Computed values

## Si [Fd-3m, no. 227], substitutional Re on the Si site at the 90° Shockley partial dislocation, Burgers vector 1/6⟨112⟩, line along ⟨110⟩, glide plane (111), core structure: glide set, with the single-period reconstruction, one defect per 15.4 Å of line
r²SCAN results
distance from Re to its nearest atom (at the core, charge -1): 2.29 Å
Löwdin charge of Re (at the core, charge -1): 0.09 e
distance of its best site from the core's centre (charge -1): 1.6 Å
excess Voronoi volume of its best site in the clean core (charge -1): 1.1 %